Computed values

Q: What does r²SCAN+rVV10 give for KGaHf2O6 (Cmcm, #63)?
A: The net magnetic moment μ is 0.00 μB/atom.